With SCAN0, we obtain for In₂SiO₅ [Pnma, no. 62] a theoretical smallest direct gap of 5.025 eV.
Calculations on InCoTiHf [P4mm, no. 99] (-2% uniaxial strain parallel to [110]) with PBEsol+DMFT yield a largest lasting moment of a d shell in the paramagnet of 0.468 μB, a largest instantaneous moment of a d shell of 1.655 μB and a mass enhancement of the quasiparticles of 1.415.
With rVV10, we obtain for C₃₀H₁₂S₄ [P-1, no. 2] a bulk modulus of 12 GPa.
Calculations on MgPtNiIn [F-43m] (at 4 GPa) with WC+SOC yield a density of states within about 0.2 eV of the Fermi level of 0.500 states/eV per atom and a mean Fermi velocity of 6.636 10⁵ m/s.
With r2SCAN meta-GGA, we obtain for LaCu2Ga2 [P4/nmm] (on the lattice of LaIr2Ga2) a density of states within about 0.2 eV of the Fermi level of 0.600 states/eV per atom.
Calculations on SnF4 [I-43m] with HSE06+D3 yield a density of 4.626 g/cm³. Measurements on SnF4 (tetragonal, I4/mmm) find a density of 4.78 g/cm³.
With DFT (PBEsol), we obtain for CuPt₁₂Mn₃ [P4/mmm, no. 123] an elastic constant C13 of 205.1 GPa, an elastic constant C33 of 344.1 GPa, an elastic constant C44 of 127.2 GPa, a largest spin moment on one atom of 3.788 μB, a Poisson's ratio (Hill average) of 0.325 and a longitudinal speed of sound in a polycrystal of 4.568 km/s.
With DFT-LDA, we obtain for AlCu₄Sc₅ [P4/mmm, no. 123] (+4.5% uniaxial strain parallel to [100]) a theoretical band gap of 0.00 eV.